r2SCAN predicts that the (0001) surface of Ca3Mg2Cu2As4 in P-3m1 has an ionization potential (IP) of 2.53 eV.

When Mg3Sb2 (P-3m1) is measured, the ionisation energy is 3.8 eV (photoemission threshold). r2SCAN gives trigonal magnesium antimonide(0001) surface an ionization potential (IP) of 4.08 eV.

r2SCAN predicts that the (110) surface of Gd2Si2O7 in C2/m has an ionization potential (IP) of 6.20 eV.

r2SCAN predicts that the (001) surface of LaOSe in I41/acd has an ionization potential (IP) of 4.95 eV.

r2SCAN+rVV10 predicts that Sb$_2$OSe$_2$(100) surface in C2/m has an ionization potential (IP) of 5.27 eV.

r2SCAN predicts that the (10-10) surface of Na6ZnO4 in P63mc has an ionization potential (IP) of 2.68 eV.

r2SCAN+rVV10 predicts that the (0001) surface of P2Te2S in R-3m has an ionization potential (IP) of 4.57 eV.

r2SCAN predicts that the (110) facet of iron(III) niobate (FeNbO$_4$) in P-42$_1$m has an ionization potential (IP) of 7.18 eV.

r2SCAN+rVV10 predicts that the (10-14) surface of Li4PbTe3 in R-3m has an ionization potential (IP) of 4.76 eV.

r2SCAN+rVV10 predicts that the (110) facet of silver iodide (AgI) in F-43m has an ionization potential (IP) of 6.15 eV.

r2SCAN gives NiAs-type magnesium selenide(11-24) surface in P6$_3$/mmc an ionization potential (IP) of 5.47 eV.

r2SCAN+rVV10 gives the (111) surface of In3O4 in Fd-3m an ionization potential (IP) of 4.87 eV.